Calculations on a Mn atom (in C7H9Mn; bonded to 5 C, and to 2 O of the surface) of the adsorbed product of the step O-H* + Mn(EtCp)2 → O-Mn(EtCp)* + EtCpH on α-cristobalite SiO₂(101) slab with single (Q3) silanols at a coverage of 4.9 nm⁻² (coverage 0.61 per nm²) with r2SCAN ΔSCF on r2SCAN+rVV10 geometries (remark: its lab check passed, but had no case like this; its calibration, in a metal, may not carry over; the product may have lower forms; less sure, as electrons probably drifted into a level that the hole pulls down; about the mean of a spin-split line; less sure for a transition metal in a compound) yield a core-level Mn 2p3/2 binding energy (from the vacuum level of the adsorbate-free surface, calibrated to one measured line) of 646.08 eV.